First-principles data

Sn2GeSiO8 (space group P2) was studied in PBEsol, where its mean electron effective mass equals 0.23 m_e.

Within PBEsol, MgZn2O3 (space group P3m1) (-1% uniaxial strain along [1-100]) is found to have a mean electron effective mass of 0.22 m_e.

Within PBE, BaCaHf2O6 (space group P4/mmm) is found to have a mean electron effective mass of 0.48 m_e.

A 2D sheet of PbO was studied in GLLB-SC, where its mean electron effective mass equals 0.41 m_e.

Within PBE+D3(BJ), V2Mo2O11 (space group R-3m) (-1% uniaxial strain along [0001]) is found to have a mean electron effective mass of 0.65 m_e.

Within GLLB-SC, In2GeSiO7 (space group Cm) (-3% uniaxial strain along [100]) is found to have a mean electron effective mass of 0.36 m_e.

SrCaAsI (space group Pmm2) (+0.5% biaxial strain in the (001) plane) was studied in optB88-vdW, where its mean electron effective mass equals 0.27 m_e.

Within r2SCAN, SnSiGe2O8 (space group P-1) (+0.5% biaxial strain in the (001) plane) is found to have a mean electron effective mass of 0.28 m_e.

Within AM05, Ba2BiTaO6 (space group Pmm2) (+3% uniaxial strain along [001]) (remark: doubtful) is found to have a mean electron effective mass of 1.07 m_e.

Within LDA, Al2AsSb (space group R3m) is found to have a mean electron effective mass of 0.10 m_e.

Within PBE, HfSi3O8 (space group Fmm2) is found to have a mean electron effective mass of 0.99 m_e.

Within PBEsol, YSc2InN4 (space group Cmme) is found to have a mean electron effective mass of 0.25 m_e.